compound; case; functional; remark; result
Al2SiO5 on (0001) GaN; "Al atom (bonded to 4 O at 1.73 to 1.84 Å and 1 F at 2.10 Å; bonded to the added F; 2.8 Å into the amorphous Al2SiO5 from the interface at the Ga face (0001) of GaN) at a Ga dangling bond (backed by three N) with added F (charge 0; 0.2 Å into the GaN from the interface at the Ga face (0001) of GaN) in a stack"; HSE06 ΔSCF; "atoms' shifts narrowly missed their lab check; one small model of the interface; the frozen core made Al's shifts 12% off in test molecules"; core-level Al 2p binding-energy shift (relative to the same atom without the defect) 0.09 eV
gaseous (SiCl3)2O; name: hexachlorodisiloxane; binary-encounter-Bethe (BEB) theory on G0W0 levels//ωB97X-D3(BJ); this method missed its lab check; peak total electron-impact ionization cross section 25.5 Å²